When an O atom (neighbours Zn at 1.92 Å (which has 5 O), Zn at 1.98 Å (5 O), Zn at 2.01 Å (4 O), In at 2.19 Å (5 O)) in amorphous oxide with a metal composition of In:Ga:Zn = 1:1:2 (defect-free, melt-quenched sample 3, broadened by 1 eV, energy scale aligned to the experimental peak of ZnO) is calculated with r2SCAN with half a core hole (remark: such values missed their lab check; a learned potential made the glass), the O K-edge onset energy (σ = 0.25 Mb) is 531.83 eV, the centroid energy of the O K-edge absorption spectrum between 528 and 548 eV is 539.08 eV, the energy of the 1st of 4 peaks in the oxygen K-edge X-ray absorption spectrum is 535.1 eV, the O K-edge XAS peak position (peak 2 of 4) is 537.2 eV, the hν at O K-edge XAS peak 3 of 4 is 539.7 eV and the O K-edge XANES peak energy (peak 4 of 4) is 541.4 eV.